Calculations on a neutral native vanadium interstitial in Ag3VS3Se in R3m, rhombohedral (32 atoms per supercell) with DD-RSH-CAM yield a calculated gap between the highest occupied and lowest unoccupied levels of 1.484 eV, a total spin moment per cell of 5 Bohr magnetons and a largest single-site spin moment (m_max) of 2.525 Bohr magnetons.

Calculations on W on the Bi site (W_Bi) in La2BiSbTe2 in P-4m2, tetragonal (1 of 4 replaced) with HSE12 yield a calculated gap between the highest occupied and lowest unoccupied levels of 0.000 eV and a largest single-site spin moment (m_max) of 3.029 Bohr magnetons.

Calculations on a neutral As vacancy (V_As) (site 3 of 4) in Ga3PAs2 in Pm, monoclinic (24 atoms per supercell) with HSE06 yield a calculated gap between the highest occupied and lowest unoccupied levels of 0.000 eV.

Calculations on neutral Zn on the Ge site (Zn_Ge) in Rb2ZnGe in Cmcm, orthorhombic (32 atoms per supercell) with HSE06 yield a calculated gap between the highest occupied and lowest unoccupied levels of 0.276 eV, a total spin moment per cell of 2 Bohr magnetons and a largest single-site spin moment (m_max) of 0.144 Bohr magnetons.

Calculations on Mn on the W site (Mn_W) in 2H-tungsten ditelluride (1 of 8 replaced) with r²SCAN+rVV10 yield a calculated gap between the highest occupied and lowest unoccupied levels of 0.000 eV.

Calculations on Bi on the Ge site (Bi_Ge) (site 1 of 2) in YGe2NbO8 in I-4m2, tetragonal (1 of 6 replaced) with HSE06 yield a calculated gap between the highest occupied and lowest unoccupied levels of 0.000 eV.

With B1WC, we obtain for Au on the Hg site (Au_Hg) (site 2 of 2) in ordered Cd0.5Hg0.5Te in P3m1, trigonal (1 of 8 replaced) a calculated gap between the highest occupied and lowest unoccupied levels of 0.000 eV.

Calculations on a neutral O vacancy (V_O) (site 1 of 4) in ferrous pyrophosphate (Fe2P2O7) in P2_1/c, monoclinic (44 atoms per supercell) with HSE06 yield a calculated gap between the highest occupied and lowest unoccupied levels of 3.799 eV, a total spin moment per cell of 32 Bohr magnetons and a largest single-site spin moment (m_max) of 3.598 Bohr magnetons.

With PBEsol, we obtain for neutral Al on the As site (Al_As) (site 2 of 3) in Ga5AlAs3Sb3 in Pm, monoclinic (24 atoms per supercell) a calculated gap between the highest occupied and lowest unoccupied levels of 0.000 eV.

With PBEsol, we obtain for neutral Co on the Sb site (Co_Sb) (next to 2 Co) in RhCo3Sb12 in R-3, rhombohedral (32 atoms per supercell) a calculated gap between the highest occupied and lowest unoccupied levels of 0.000 eV.

Calculations on a neutral Se vacancy (V_Se) in YTlSeTe in P-6m2, hexagonal (32 atoms per supercell) with evGW0@r²SCAN yield a calculated gap between the highest occupied and lowest unoccupied levels of 0.935 eV.

With DD-r²SCANH, we obtain for Te on the Br site (Te_Br) in Rb2CdCl2Br2 in I4/mmm, tetragonal (1 of 10 replaced) a calculated gap between the highest occupied and lowest unoccupied levels of 3.056 eV, a total spin moment per cell of 1 Bohr magnetons and a largest single-site spin moment (m_max) of 0.608 Bohr magnetons.

With HSE06, we obtain for N on the O site (N_O) (site 1 of 4) in ordered Mg0.25Zn0.75O in Pmc2_1, orthorhombic (doped with 12.5% nitrogen) a calculated gap between the highest occupied and lowest unoccupied levels of 0.000 eV.

With rVV10, we obtain for HgAt2 in P4_2/nmc, tetragonal a calculated gap between the highest occupied and lowest unoccupied levels of 0.050 eV.

With LDA, we obtain for Sn on the In site (Sn_In) (site 1 of 7) in In7As2Sb5 in P1, triclinic (1 of 14 replaced) a calculated gap between the highest occupied and lowest unoccupied levels of 0.000 eV.

With HISS, we obtain for a neutral Mn vacancy (V_Mn) in Mn2Cr3FeO8 in R-3m, rhombohedral (28 atoms per supercell) a calculated gap between the highest occupied and lowest unoccupied levels of 0.580 eV, a total spin moment per cell of 11 Bohr magnetons and a largest single-site spin moment (m_max) of 4.239 Bohr magnetons.

With MS0, we obtain for neutral Mg on the Na site (Mg_Na) in KNaMg2Bi2 in P4mm, tetragonal (24 atoms per supercell) a calculated gap between the highest occupied and lowest unoccupied levels of 0.000 eV.

Calculations on Sn4Ge4BSi15 in Cm with r2SCAN yield a calculated gap between the highest occupied and lowest unoccupied levels of 0.000 eV.

With r2SCAN, we obtain for a neutral As vacancy (site 1 of 2) in TaNb5As2P4 in P1 (48-atom cell) a calculated gap between the highest occupied and lowest unoccupied levels of 0.000 eV.

With r2SCAN, we obtain for Na on the In site (Na_In) in indium nitride (InN) in F-43m, cubic (1 of 16 replaced) a calculated gap between the highest occupied and lowest unoccupied levels of 0.000 eV.

Calculations on Hg2Zn5S6Te in R3m, rhombohedral with optB88-vdW yield a calculated gap between the highest occupied and lowest unoccupied levels of 0.000 eV.

Calculations on a neutral Si vacancy (V_Si) (site 1 of 2) in ordered Ge0.7Si0.3 in I-4m2, tetragonal (50 atoms per supercell) with r2SCAN yield a calculated gap between the highest occupied and lowest unoccupied levels of 0.000 eV.

With SCAN+rVV10, we obtain for Cd5ZnS5Te in P3m1, trigonal a calculated gap between the highest occupied and lowest unoccupied levels of 0.041 eV.

With PBEsol, we obtain for C substituting for N (site 1 of 4) in Sc6GaN7 in I4/mmm (14.3% C) a calculated gap between the highest occupied and lowest unoccupied levels of 0.000 eV.

With rVV10, we obtain for Sb on the Te site (Sb_Te) in ZrOTe in P4/nmm, tetragonal (1 of 8 replaced) a calculated gap between the highest occupied and lowest unoccupied levels of 0.000 eV.

Calculations on P on the Se site (P_Se) (site 2 of 3) in Na2GeSe3 in P2_1/c, monoclinic (1 of 12 replaced) with r²SCAN+D3(BJ) yield a calculated gap between the highest occupied and lowest unoccupied levels of 0.828 eV.

Calculations on Co on the Si site (Co_Si) in C40 tungsten disilicide (1 of 18 replaced) with LDA yield a calculated gap between the highest occupied and lowest unoccupied levels of 0.000 eV.

Calculations on H on the O site (H_O) (site 5 of 5) in α-nickel molybdate in C2/m, monoclinic (1 of 16 replaced) with PBEsol yield a calculated gap between the highest occupied and lowest unoccupied levels of 0.132 eV.

With LDA, we obtain for P on the Sb site (P_Sb) (site 2 of 3) in SbTe in P-3m1, trigonal (1 of 24 replaced) a calculated gap between the highest occupied and lowest unoccupied levels of 0.052 eV.

With LC-ωPBE, we obtain for a neutral O vacancy (V_O) (site 3 of 3) in Li5NbO5 in C2/c, monoclinic (44 atoms per supercell) a calculated gap between the highest occupied and lowest unoccupied levels of 6.125 eV.

Calculations on a neutral Ba vacancy (V_Ba) (6-fold site) in Ba4BiI5 in Immm, orthorhombic (30 atoms per supercell) with DD-RSH-CAM yield a calculated gap between the highest occupied and lowest unoccupied levels of 1.292 eV, a total spin moment per cell of 2 Bohr magnetons and a largest single-site spin moment (m_max) of 0.598 Bohr magnetons.

With DD-RSH-CAM, we obtain for Ti substituting for Mg (site 1 of 3) in wadsleyite (Mg2SiO4) in Imma (1 in 8) a calculated gap between the highest occupied and lowest unoccupied levels of 4.740 eV, a total spin moment per cell of 2 Bohr magnetons and a largest single-site spin moment (m_max) of 1.463 Bohr magnetons.